First-principles data

RS-DDH run on MgZn2WO6 (R3), neutral V_W center, supercell size: 40 atoms finished: theoretical gap between filled and empty levels = 2.232 eV, net spin moment of the cell = 6 μB, largest spin moment on one atom = 0.831 μB
DFT (r2SCAN) run on Zr3TiWSi3 (P-6c2), Sc substituting for Zr, 1 in 12 finished: density of states within about 0.4 eV of the Fermi level = 0.524 states/eV per atom
DFT (r2SCAN) run on IrPd5 (P-6m2) finished: volume = 14.8 Å³/atom
rMS-RPBEl run on LaZrNi8B2 (P6/mmm), neutral La_Ni center (6-fold site), 36-atom cell, chemical potentials of the pure elements (remark: doubtful: it includes the strain energy of another functional's geometry) finished: formation energy = 1.44 eV
HSE06+D3(BJ) run on W4Te7S (Pm) finished: formation energy = -0.18 eV/atom
SG4 run on BaZn3Ga4 (P4/mmm), neutral Ba vacancy, 32-atom cell finished: density of states within about 0.4 eV of the Fermi level = 0.414 states/eV per atom
DFT (PBEsol) run on Ca2Ir2Ga (Immm), (100) surface, 8.0 Å film finished: theoretical band gap = 0.00 eV
DFT (r2SCAN) run on W2Ru4IrPt (Amm2) finished: mean distance from Pt to its 12 nearest neighbours = 2.729 Å
HISS run on MgNiSi (I4/mmm), neutral Ni vacancy, 30-atom cell finished: density of states within about 0.4 eV of the Fermi level = 0.273 states/eV per atom
DFT (PBEsol) run on CrFe2Ni5 (I4/mmm) (remark: doubtful) finished: net magnetic moment = 0.66 μB/atom
hybrid DFT (HSE06) run on L12 Pd3Sn (Pm-3m), Ga substituting for Sn, 1 in 8 finished: substitution energy = 0.24 eV
DFT (PBEsol) run on Ba2GaTe4 (P21/m), neutral V_Te center (site 3 of 3), supercell size: 28 atoms (remark: doubtful) finished: density of states within about 0.4 eV of the Fermi level = 0.025 states/eV per atom